Calculations on a (11-20)-oriented In2CS surface (P3m1) (7.6 Å slab) with HSE06 yield a CBM depth below vacuum of 4.1 eV.